First-principles data

HSE predicts that RaIn2Te4 (Cccm, #66) has a computed band gap of 1.78 eV.
r2SCAN+U predicts that CoCrO(PO4) (P4122, #91) has a formation energy from the elements of -2.21 eV atom⁻¹.
DD-r2SCANH with spin-orbit coupling predicts that BaAl2Se4 (I422, #97) has a computed band gap of 4.76 eV.
r2SCAN+rVV10 predicts that LiMg5NiCrO8 (Immm, #71) has a ρ of 4.25 g/cm3, a formation energy with respect to competing phases of 43 meV atom⁻¹ and a cohesive energy per atom of 5.26 eV atom⁻¹.
r²SCAN gives Yb2ScSi2 (P4/mbm, #127) a bulk modulus B0 of 69 GPa.
r²SCAN predicts that NaCo(CO3)2 (R3, #146) has a shear modulus G of 42 GPa and a Young's modulus of 106 GPa.
r²SCAN predicts that Sc2NiIr5B2 (P4/mbm, #127) has a formation energy from the elements of -0.63 eV atom⁻¹.
HSE gives KCuZrSe3 (Cmcm, #63) an atomic volume of 24.6 Å³/atom.
r²SCAN gives Ti3Co4GeSi2 (P3m1, #156) a formation energy from the elements of -0.64 eV atom⁻¹.
r2SCAN+U predicts that LiCo2CrO4 (C2/c, #15) has a computed band gap of 2.18 eV.
r2SCAN+D4 predicts that CdSeO3·H2O (Ama2, #40) has a magnetic moment of 0.00 μB per atom.
r2SCAN+U gives Fe2AuF3 (Imm2) a maximum magnetic moment on an individual atom of 3.37 Bohr magnetons, a magnetisation μ0M of 0.00 T and an energy gain of the FM state over the most stable alternative spin configuration of -17 meV per magnetic atom.
r²SCAN gives CaGdAu2Ge2 (P3m1) a maximum magnetic moment on an individual atom of 7.08 Bohr magnetons, a magnetisation μ0M of 0.00 T, a magnitude of the spin polarisation P at the Fermi energy of 0.0 % and an energy gain of the FM state over the most stable alternative spin configuration of -4 meV per magnetic atom.
r2SCAN+rVV10 predicts that LuOCl (Pmmn) has an atomic volume of 20.5 Å³/atom.
r2SCAN+U predicts that rutile molybdenum dioxide has a maximum magnetic moment on an individual atom of 1.24 Bohr magnetons, a magnetisation μ0M of 0.67 T, a magnitude of the spin polarisation P at the Fermi energy of 100 % and an energy gain of the FM state over the most stable alternative spin configuration of 58 meV per magnetic atom.
r2SCAN+U gives NaNiInF6 (P42nm) a formation energy from the elements of -2.71 eV atom⁻¹.